First-principles data

revPBE gives the (001) surface of Cu₂As (space group P4/nmm) (11.9 Å film) (remark: doubtful: it includes the strain energy of another functional's geometry) a surface energy of 0.60 J m⁻².